Calculations on a neutral vacant oxygen site (Va_O) in BaMn2O3 (space group Immm) with r2SCAN+U yield a net moment change per monovacancy (ΔM_vac) of 0.00 μ_B.